DFT (PBEsol) predicts that HgK<sub>2</sub>PbS<sub>4</sub> (space group I-42m, #121) (compare: mixture) has a GGA-PBEsol bandgap E<sub>g</sub> of 1.26 eV.
DFT (PBEsol) gives Mo<sub>4</sub>Re<sub>3</sub>Si<sub>22</sub>W<sub>4</sub> (space group C2/m, #12) (compare: mixture) a GGA-PBEsol bandgap E<sub>g</sub> of 0.00 eV.
DFT (PBEsol) predicts that ordered MoGe<sub>0.75</sub>Si<sub>1.25</sub> (space group P4/nmm, #129) (compare: mixture) has a GGA-PBEsol bandgap E<sub>g</sub> of 0.00 eV.
DFT (PBEsol) predicts that CaSb<sub>2</sub>Zr (space group R-3m, #166) (compare: mixture) has a GGA-PBEsol bandgap E<sub>g</sub> of 0.00 eV.